r2SCAN gives Cs₂CdHgBr₆ [Fm-3m] a volume of 35 Å³/atom. PBE+D3(BJ) predicts that an isolated sheet of CdI2-type magnesium bromide (4 ML) has a cleavage energy of 0.2 J/m2. PBE+D3 predicts that the (11-20) surface of Ge3Si [R3m] (11.8 Å film, hydrogen-capped) has an electron affinity of 3.3 eV. LDA predicts that GeSi₇ [R3] (-1.5% biaxial epitaxial strain on (0001), i.e. {111} referred to the cubic parent cell) has a density of states within about 0.4 eV of the Fermi level of 0.139 states/eV per atom.